With DFT-r2SCAN, we obtain for TiNb2Al9 (space group Fmmm) (at 10 GPa) a V/N of 15 Å3/atom.
With r2SCAN+rVV10, we obtain for MoSnO₂ (space group C2/m) a V/N of 14 Å3/atom.